First-principles data

Within RPBE, Au self-diffusion along the Σ7 (321)[-111] symmetric tilt grain boundary in fcc Au (remark: the same calculation in r2SCAN missed its lab check; may depend on the cell's width) is found to have an activation energy in the easiest direction minus the bulk value of -0.36 eV.

Within PBEsol, GB diffusion of O in bcc Mo (along the Σ5(210)[001] STGB) (remark: the same calculation in r2SCAN missed its lab check; the saddle lies below the minimum in this method, so it's no true barrier) is found to have an activation energy in the easiest direction minus the bulk value of 0.85 eV and a lowest grain-boundary diffusion activation energy relative to bulk, including the segregation energy of -1.77 eV.

Within RPBE, Cu self-diffusion along the Σ17 (410)[001] symmetric tilt grain boundary in fcc Cu (remark: the same calculation in r2SCAN missed its lab check; may depend on the cell's width) is found to have an activation energy in the easiest direction minus the bulk value of -1.32 eV.

Ga diffusion along the Σ5 (210)[001] symmetric tilt grain boundary in fcc Al was studied in PBEsol (remark: the same calculation in r2SCAN missed its lab check; may depend on the cell's width), where its activation energy in the easiest direction minus the bulk value equals -0.78 eV and its lowest grain-boundary diffusion activation energy relative to bulk, including the segregation energy equals -0.99 eV.